Computed values

Within r²SCAN, the (101) surface of YCoC (P42/mmc) (ending in Co over Y) is found to have a work function of 2.9 eV.
Within r²SCAN, a (012)-oriented surface of TiHf3Si4 (Pm) (top layer 2 Si, then 2 Hf) is found to have a work function of 4.2 eV.
Within r²SCAN, the (111) surface of PrFe4Sb12 (Im-3) (ending in PrSb3 (out of PrSb6) over 3 Sb, 3 Fe (out of 4 Fe) and 3 Sb) is found to have a work function of 4.3 eV.
Within r²SCAN, the (101) surface of Sr2Ir4AlSi3 (P-4m2) (ending in half a plane of Sr over IrAl) is found to have a work function of 2.9 eV.
Within r²SCAN, a (010)-oriented surface of Al6Fe6Ti (Immm) (top layer TiAl4, then Al) is found to have a work function of 4.7 eV.
Within r²SCAN, a (110)-oriented surface of MoTi4Ba5O15 (Cmmm) (top layer BaO, then TiO2, BaO and MoO2) is found to have a work function of 2.7 eV.
Within r²SCAN, the (010) surface of Pd2Sb (Cmc21) (ending in Sb over Pd and Pd) is found to have a work function of 4.7 eV.
A (101)-oriented surface of ScBa2O4 (I4/mmm) (top layer a half layer of O, then Ba) was studied in r²SCAN, where its work function equals 3.6 eV.
A (010)-oriented surface of Ga3Fe5 (Cmmm) (top layer a half layer of Ga, then 2 Fe) was studied in r²SCAN, where its work function equals 4.3 eV.
A (01-12)-oriented surface of Co7Y2 (R-3m) (top layer Co, then 2 Co and Co) was studied in r²SCAN, where its work function equals 4.0 eV.
A (110)-oriented surface of Al3Cr4Sc2C3 (C2/c) (top layer Sc, then Al) was studied in r²SCAN, where its work function equals 3.6 eV.
Within r²SCAN, a (100)-oriented surface of FeMoTa4 (P4/mmm) (top layer Ta2Mo, then Ta2Fe) is found to have a work function of 3.9 eV.
A (100)-oriented surface of SnFe6Si (P4/mmm) (top layer Fe3Si, then Fe3Sn) was studied in r²SCAN, where its work function equals 4.5 eV.
A (110)-oriented surface of Pt8Mn (I4/mmm) (top layer 3 Pt, then MnPt2) was studied in r²SCAN, where its work function equals 5.5 eV.
A (100)-oriented surface of NiFe (C2/m) (top layer NiFe, then NiFe) was studied in r²SCAN, where its work function equals 4.9 eV.
A (0001)-oriented surface of PdCrP (P-62m) (top layer Cr3P, then Pd3P2) was studied in r²SCAN, where its work function equals 4.0 eV.
Within r²SCAN, a (0001)-oriented surface of Nb3InS6 (P6_3/mcm) (top layer a half layer of In, then 3 S) is found to have a work function of 4.7 eV.
A (111)-oriented surface of cubic Laves phase Al2Gd (top layer a half layer of Gd, then Al) was studied in r²SCAN, where its work function equals 3.4 eV.
A (001)-oriented surface of MnAsS (Pmn2_1) (top layer S, then Mn) was studied in r²SCAN, where its work function equals 5.0 eV.
Within r²SCAN, the (011) surface of TmNiC2 (Amm2) (ending in half a plane of Tm over C) is found to have a work function of 2.2 eV.
Within r²SCAN, a (01-15)-oriented surface of Ti4CN3 (R-3m) (top layer N, then Ti, N, Ti and C) is found to have a work function of 3.8 eV.
Within r²SCAN, a (10-10)-oriented surface of Co3FeYB (P6/mmm) (top layer Y2Co2, then FeB) is found to have a work function of 3.7 eV.
A (100)-oriented surface of Al7Mg5O16 (P2/m) (top layer 2 O, then 2 Al) was studied in r²SCAN, where its work function equals 7.2 eV.
Within r²SCAN, the (0001) surface of Ti3Bi2 (R-3m) (ending in Bi over 3 Ti) is found to have a work function of 3.7 eV.
Within r²SCAN, a (100)-oriented surface of TiCr2S4 (C2/m) (top layer Cr, then 2 S) is found to have a work function of 5.4 eV.
A (410)-oriented surface of MgSrSi2 (Pnma) (top layer Si, then Si and 2 Si) was studied in r²SCAN, where its work function equals 3.7 eV.
Within r²SCAN, the (100) surface of YIr2Si2 (P4/nmm) (ending in YIr2Si2 over YIr2Si2) is found to have a work function of 4.3 eV.
Within r²SCAN, the (10-10) surface of NbFeB (P-62m) (ending in Fe over NbFeB) is found to have a work function of 4.1 eV.
A (100)-oriented surface of AlZn4Y5 (P4/mmm) (top layer Zn4Al, then 5 Y) was studied in r²SCAN, where its work function equals 4.2 eV.
The (100) surface of Ir2MnGa (Fm-3m) (ending in 2 Ir over MnGa) was studied in r²SCAN, where its work function equals 4.9 eV.
A (10-10)-oriented surface of Sn2Pd4LaBa (P-6m2) (top layer a half layer of BaPd2, then 2 Sn) was studied in r²SCAN, where its work function equals 3.4 eV.
A (001)-oriented surface of Pd2RhSc8 (C2/m) (top layer Sc, then Sc and Rh) was studied in r²SCAN, where its work function equals 2.8 eV.